ωB97M-V/SMD//B3LYP-D4 predicts that rupture of the Si–O linkage of Si(OSiH3)2F-OSiH3 (a molecular model of SiO2) on attack by HF together with HCl in water (reactants plus 3 explicit H2O, preformed etchant complex conc. 1 M, associative mechanism) (remark: this method missed its lab check) has a Gibbs free energy of the reactant complex relative to the separated reactants at 25 °C of 24.6 kJ/mol, a ΔG‡(TS1) vs. separated reactants (Si–F formation + H transfer, 25 °C) of 60.0 kJ/mol, a Gibbs free energy of the first intermediate (adduct) relative to the separated reactants at 25 °C of 44.5 kJ/mol, a G_rel of the 2nd TS (H transfer, 25 °C, reference: reactants at infinite separation) of 50.4 kJ/mol, a Gibbs free energy change from the separated reactants to the second intermediate, an adduct, at 25 °C of 43.7 kJ/mol and a free energy of the product complex with respect to the isolated reactants at 25 °C of 27.0 kJ/mol.

LC-ωPBE-D3(BJ)/SMD//B3LYP-D4 predicts that the aqueous oxidation of the Si-Si bond of Si(SiH3)F2-SiH3 (a cluster model of silicon) by Br2 (3 further explicit waters, etchant at 1 mol/L, one-step oxidation) (remark: this method missed its lab check) has a Gibbs free energy of the reactant complex relative to the separated reactants at 25 °C of 24.2 kJ/mol, a Gibbs energy of the transition state relative to the separated reactants (Si-O forms, Si-Br forms, Si-Si breaks, Br-Br breaks and H transfer, 25 °C) of 80.3 kJ/mol and a free energy of the product complex with respect to the isolated reactants at 25 °C of -323.5 kJ/mol.

DLPNO-CCSD(T)/CBS//B3LYP-D4 plus ωB97M-V/SMD solvation gives the aqueous cleavage of the Si-O bond of SiH(OH)2-OSiH3 (a cluster model of hydrogen silsesquioxane) by F⁻ (3 further explicit waters, etchant at 1 mol/L, associative path) (remark: this method missed its lab check) a Gibbs free energy of the reactant complex relative to the separated reactants at 25 °C of 21.1 kJ/mol, a free energy of the Si–F bond-forming transition state TS1 relative to the isolated reactants at 25 °C of 40.2 kJ/mol, a G_rel of the intermediate (adduct, 25 °C, separated reactants as reference) of 24.7 kJ/mol, a ΔG‡(TS2) with respect to the separated reactants for Si–O bond scission at 25 °C of 55.3 kJ/mol and a free energy of the product complex with respect to the isolated reactants at 25 °C of 37.0 kJ/mol.

ωB97M-V/SMD//B3LYP-D4 gives the aqueous cleavage of the Sc-O bond of ScF2(H2O)-OSc(OH)2(H2O) (a cluster model of Sc2O3) by F⁻ (3 further explicit waters, etchant at 1 mol/L, a path on which the metal first binds the new group) (remark: this method missed its lab check; includes the metal's uptake of water; the metal may hold too few waters; forms with a further bridge, which can be much lower, were left out) a Gibbs free energy of the reactant complex relative to the separated reactants at 25 °C of -62.0 kJ/mol, a free energy of the Sc–F bond-forming transition state TS1 relative to the isolated reactants at 25 °C of -41.6 kJ/mol, a free energy at 25 °C of the intermediate with the bond unbroken and a new non-aqua ligand on the metal centre, relative to the isolated reactants of -98.2 kJ/mol, a ΔG‡(TS2) with respect to the separated reactants for Sc–O bond scission at 25 °C of -43.4 kJ/mol and a free energy of the product complex with respect to the isolated reactants at 25 °C of -62.9 kJ/mol.

ωB97M-V/SMD//B3LYP-D4 predicts that the aqueous cleavage of the Si-Si bond of Si(SiH3)F2-SiH3 (a cluster model of silicon) by HF (1 further explicit water, etchant at 1 mol/L, direct path with no adduct) (remark: this method missed its lab check) has a Gibbs free energy of the reactant complex relative to the separated reactants at 25 °C of 21.2 kJ/mol, an activation free energy with respect to the isolated reactants at 25 °C (Si–Si scission with Si–F formation and 2 H transfers) of 114.1 kJ/mol and a free energy of the product complex with respect to the isolated reactants at 25 °C of -107.0 kJ/mol.

PBE0-D3(BJ)/SMD//B3LYP-D4 predicts that the breaking of the Ge-Si bond in a cluster model of SiGe, GeH(SiH3)2-SiH3, on reaction with HF2⁻ in the aqueous phase (direct mechanism with no adduct intermediate, 3 additional explicit waters, etchant concentration 1 mol/L) (remark: this method missed its lab check) has a Gibbs free energy of the reactant complex relative to the separated reactants at 25 °C of 30.9 kJ/mol, a Gibbs energy of the transition state relative to the separated reactants (Si-F forms, Ge-F forms, Ge-Si breaks and H transfer, 25 °C) of 175.0 kJ/mol and a free energy of the product complex with respect to the isolated reactants at 25 °C of 56.1 kJ/mol.

ωB97M-V/C-PCM//B3LYP-D4 gives the aqueous cleavage of the Si-Si bond of Si(OSiH3)3-SiH3 (a cluster model of silicon under its native oxide) by water (3 additional explicit water molecules, pure water, associative mechanism) (remark: this method missed its lab check) a Gibbs free energy of the reactant complex relative to the separated reactants at 25 °C of 38.7 kJ/mol, a G(TS1) − ΣG(isolated reactants) at 25 °C (Si–O bond formation and 2 H transfers) of 106.4 kJ/mol, a Gibbs free energy of the first intermediate (adduct) relative to the separated reactants at 25 °C of 91.7 kJ/mol, a G_rel of the 2nd TS (H transfer, 25 °C, reference: reactants at infinite separation) of 90.9 kJ/mol, a Gibbs free energy change from the separated reactants to the second intermediate, an adduct, at 25 °C of 79.9 kJ/mol and a Gibbs energy of the third transition state relative to the separated reactants (Si-Si breaks and H transfer, 25 °C) of 122.9 kJ/mol.

ωB97M-V/C-PCM//B3LYP-D4 gives the aqueous cleavage of the Si-O bond of Si(OPO(OH)2)(OSiH3)2-OSiH3 (a cluster model of SiO2) by HF2⁻ (3 further explicit waters, etchant at 1 mol/L, associative path) (remark: this method missed its lab check) a Gibbs free energy of the reactant complex relative to the separated reactants at 25 °C of -17.6 kJ/mol, a ΔG‡(TS1) vs. separated reactants (Si–F formation + H transfer, 25 °C) of 12.6 kJ/mol, a Gibbs free energy of the first intermediate (adduct) relative to the separated reactants at 25 °C of 8.6 kJ/mol, a TS2 free energy vs. free reactants (2 H transfers, 25 °C) of 10.6 kJ/mol, a Gibbs free energy change from the separated reactants to the second intermediate, an adduct, at 25 °C of 9.6 kJ/mol and a Gibbs free energy of TS3 (Si-O bond cleavage) relative to the separated reactants at 25 °C of 10.5 kJ/mol.

r2SCAN-D4/SMD//B3LYP-D4 gives the breaking of the In-O bond in a cluster model of In2O3, InF2(H2O)-OIn(OH)2(H2O), by HF with H3O⁺ participation in the aqueous phase (via initial addition of the incoming ligand to the metal, 1 M etchant as a preformed complex, 3 added explicit waters) (remark: this method missed its lab check; includes the metal's uptake of water; the metal may hold too few waters; forms with a further bridge, which can be much lower, were left out) a Gibbs free energy of the reactant complex relative to the separated reactants at 25 °C of -146.9 kJ/mol, a free energy of the In–F bond-forming transition state TS1 relative to the isolated reactants at 25 °C of -116.9 kJ/mol, a free energy at 25 °C of the intermediate with the bond unbroken and a new non-aqua ligand on the metal centre, relative to the isolated reactants of -159.2 kJ/mol and a free energy of the product complex with respect to the isolated reactants at 25 °C of -97.4 kJ/mol.

PBE0-D3(BJ)/SMD//B3LYP-D4 gives Si-Si oxidation in the Si(SiH3)F2-SiH3 silicon cluster model by HOCl(aq) (with 3 extra water molecules treated explicitly, 1 mol L⁻¹ etchant, oxidation via a multistep mechanism) (remark: this method missed its lab check) a Gibbs free energy of the reactant complex relative to the separated reactants at 25 °C of 27.9 kJ/mol, a G_rel of the intermediate (adduct, 25 °C, separated reactants as reference) of 32.3 kJ/mol, a Gibbs energy of the second transition state relative to the separated reactants (Si-O forms, Si-Si breaks and O-Cl breaks, 25 °C) of 48.4 kJ/mol and a free energy of the product complex with respect to the isolated reactants at 25 °C of -443.4 kJ/mol.

PBE0-D3(BJ)/SMD//B3LYP-D4 predicts that the aqueous cleavage of the Si-O bond of Si(OSiH3)2(CH3)-OSiH3 (a cluster model of a low-k organosilicate) by H2PO4⁻ (3 further explicit waters, etchant at 1 mol/L, associative path) (remark: this method missed its lab check) has a Gibbs free energy of the reactant complex relative to the separated reactants at 25 °C of 24.6 kJ/mol, a free energy of the Si–O bond-forming transition state TS1 relative to the isolated reactants at 25 °C of 68.8 kJ/mol, a G_rel of the intermediate (adduct, 25 °C, separated reactants as reference) of 59.6 kJ/mol, a ΔG‡ of the second TS (Si–O scission with H transfer, 25 °C) measured from the separated reactants of 74.7 kJ/mol and a free energy of the product complex with respect to the isolated reactants at 25 °C of 17.9 kJ/mol.

ωB97M-V/SMD//B3LYP-D4 gives the aqueous-phase reaction of HF plus H3O⁺ with the yttrium silicate model cluster Y(OH)2(H2O)–OSi(OH)3 that breaks the Y–O bond (via initial addition of the incoming ligand to the metal, 1 M etchant as a preformed complex, 3 added explicit waters) (remark: this method missed its lab check; includes the metal's uptake of water; the metal may hold too few waters; forms with a further bridge, which can be much lower, were left out) a Gibbs free energy of the reactant complex relative to the separated reactants at 25 °C of -144.8 kJ/mol, a free energy of the Y–F bond-forming transition state TS1 relative to the isolated reactants at 25 °C of -132.7 kJ/mol, a Gibbs energy change at 25 °C from the separated reactants to the first intermediate (bond uncleaved, metal bearing a new group other than water) of -184.6 kJ/mol, a ΔG(IM2) relative to isolated reactants (bond unbroken, new metal-bound group other than H₂O, T = 25 °C) of -133.0 kJ/mol and a free energy of the product complex with respect to the isolated reactants at 25 °C of -135.7 kJ/mol.

r2SCAN-D4/SMD//B3LYP-D4 predicts that HF-mediated Si–O bond cleavage of Si(OH)3-OH in water (1 M etchant, 2 more waters treated explicitly, associative channel) (remark: this method missed its lab check) has a Gibbs free energy of the reactant complex relative to the separated reactants at 25 °C of 16.4 kJ/mol, a G(TS1) − ΣG(isolated reactants) at 25 °C (Si–F bond formation and 2 H transfers) of 56.1 kJ/mol, a Gibbs free energy of the first intermediate (adduct) relative to the separated reactants at 25 °C of 41.1 kJ/mol, a Gibbs free energy change from the separated reactants to the second intermediate, an adduct, at 25 °C of 17.9 kJ/mol, a Gibbs free energy of TS3 (Si-O bond cleavage) relative to the separated reactants at 25 °C of 20.8 kJ/mol and a free energy of the product complex with respect to the isolated reactants at 25 °C of -8.0 kJ/mol.

LC-ωPBE-D3(BJ)/SMD//B3LYP-D4 predicts that the splitting of Ge(OH)2F-OGe(OH)3 (GeO2 model cluster) at the Ge–O bond by H2O2 (its O–O bond remaining unbroken) under aqueous conditions (1 M etchant, 3 more waters treated explicitly, associative channel) (remark: this method missed its lab check) has a Gibbs free energy of the reactant complex relative to the separated reactants at 25 °C of 16.5 kJ/mol, a ΔG‡(TS1) vs. separated reactants (Ge–O formation + H transfer, 25 °C) of 30.8 kJ/mol, a Gibbs free energy of the first intermediate (adduct) relative to the separated reactants at 25 °C of 28.4 kJ/mol, a G_rel of the 2nd TS (H transfer, 25 °C, reference: reactants at infinite separation) of 35.3 kJ/mol, a Gibbs free energy change from the separated reactants to the second intermediate, an adduct, at 25 °C of 36.7 kJ/mol and a Gibbs free energy of TS3 (Ge-O bond cleavage) relative to the separated reactants at 25 °C of 46.2 kJ/mol.

LC-ωPBE-D3(BJ)/SMD//B3LYP-D4 predicts that the aqueous oxidation of the Si-Si bond of SiH(OH)2-SiH3 (a cluster model of silicon) by peracetic acid (3 further explicit waters, etchant at 1 mol/L, multistep oxidation) (remark: this method missed its lab check) has a Gibbs free energy of the reactant complex relative to the separated reactants at 25 °C of 19.0 kJ/mol, a G_rel of the intermediate (adduct, 25 °C, separated reactants as reference) of 83.1 kJ/mol, a ΔG(TS2) vs. separated reactants (Si–O formation, Si–Si and O–O scission, H transfer, 25 °C) of 85.2 kJ/mol and a free energy of the product complex with respect to the isolated reactants at 25 °C of -534.0 kJ/mol.

ωB97M-V/SMD//B3LYP-D4 gives HBr-induced splitting of In(OH)2(H2O)-NH2 (InN model cluster) at its In–N bond under aqueous conditions (via initial addition of the incoming ligand to the metal, 1 M etchant as a preformed complex, 3 added explicit waters) (remark: this method missed its lab check; includes the metal's uptake of water; the metal may hold too few waters) a Gibbs free energy of the reactant complex relative to the separated reactants at 25 °C of -53.4 kJ/mol, a free energy of the In–Br bond-forming transition state TS1 relative to the isolated reactants at 25 °C of -47.5 kJ/mol, a free energy at 25 °C of the intermediate with the bond unbroken and a new non-aqua ligand on the metal centre, relative to the isolated reactants of -71.4 kJ/mol, a ΔG‡(TS2) with respect to the separated reactants for In–N bond scission at 25 °C of -31.8 kJ/mol and a free energy of the product complex with respect to the isolated reactants at 25 °C of -52.3 kJ/mol.